Calculated properties

formula; symmetry; theory; result; measured
cubic SrPtSi; P2₁3; DFT (r2SCAN); "density 7.48 g/cm³; decomposition energy ΔE_d (compound minus competing phases) -153 meV atom⁻¹; E_coh 5.14 eV per atom; Fermi-level density of states 0.17 per eV per atom"; -
monoclinic molybdenum trioxide; P2₁/c; r²SCAN+D4; "density 4.64 g/cm³; decomposition energy ΔE_d (compound minus competing phases) -39 meV atom⁻¹"; MoO3 (Pnma): density 4.69 g/cm³ (298 K)
tetragonal copper manganese arsenide; -; DFT (PBE); "density 7.40 g/cm³; decomposition energy ΔE_d (compound minus competing phases) 114 meV atom⁻¹; E_coh 3.52 eV per atom; Fermi-level density of states 0.26 per eV per atom"; -
SnSO4; Pnma; DFT (r2SCAN); "density 3.99 g/cm³; decomposition energy ΔE_d (compound minus competing phases) 45 meV atom⁻¹; E_coh 4.39 eV per atom"; density 4.15 g/cm³
KNa3BaP2; R3m; r²SCAN+rVV10; "density 2.70 g/cm³; decomposition energy ΔE_d (compound minus competing phases) 48 meV atom⁻¹; E_coh 2.58 eV per atom"; -
Ti2O3(OH)2·2H2O; C2/m; DFT (r2SCAN); "density 2.66 g/cm³; decomposition energy ΔE_d (compound minus competing phases) 40 meV atom⁻¹; E_coh 4.80 eV per atom"; -
monoclinic Na₄O(O₂); C2/m; r²SCAN+rVV10; "density 2.47 g/cm³; decomposition energy ΔE_d (compound minus competing phases) 44 meV atom⁻¹; E_coh 3.12 eV per atom"; -
orthorhombic MgGa₂; Cmmm; DFT (r2SCAN); "density 5.02 g/cm³; E_coh 2.53 eV per atom; Fermi-level density of states 0.328 per eV per atom"; -
orthorhombic Ca₃Au₆Ga₅; Immm; DFT (r2SCAN); "density 9.99 g/cm³; decomposition energy ΔE_d (compound minus competing phases) 20 meV atom⁻¹; E_coh 3.53 eV per atom; Fermi-level density of states 0.33 per eV per atom"; -
tetragonal Hg₂SeBr₂; I4̄m2; r²SCAN+D4; "density 6.64 g/cm³; decomposition energy ΔE_d (compound minus competing phases) 79 meV atom⁻¹"; -
rhombohedral GeAsSe; R3̄m; r²SCAN+rVV10; "density 5.47 g/cm³; decomposition energy ΔE_d (compound minus competing phases) 49 meV atom⁻¹; E_coh 3.43 eV per atom; Fermi-level density of states 0.04 per eV per atom"; GeAsSe (orthorhombic): density 5.03 g/cm³ (calculated from X-ray cell)
orthorhombic Fe₃Mo₂S₃; Imm2; DFT (r2SCAN); "density 6.48 g/cm³; decomposition energy ΔE_d (compound minus competing phases) 560 meV atom⁻¹; E_coh 4.25 eV per atom; Fermi-level density of states 0.36 per eV per atom"; -
tetragonal Li₆Mg₅In₄Cl₂₀; I4/mmm; r²SCAN+rVV10; "density 2.84 g/cm³; decomposition energy ΔE_d (compound minus competing phases) 30 meV atom⁻¹; E_coh 3.48 eV per atom"; -
rhombohedral TaNbCCl₂; R3m; r²SCAN+rVV10; "density 7.52 g/cm³; decomposition energy ΔE_d (compound minus competing phases) 136 meV atom⁻¹; E_coh 6.20 eV per atom; Fermi-level density of states 0.29 per eV per atom"; -
triclinic As₈O₁₁; P1; DFT (r2SCAN); "density 3.89 g/cm³; decomposition energy ΔE_d (compound minus competing phases) 51 meV atom⁻¹; E_coh 4.02 eV per atom"; -
cubic La₃PbO; Pm3̄m; DFT (PBEsol); "density 8.44 g/cm³; Fermi-level density of states 0.89 per eV per atom"; -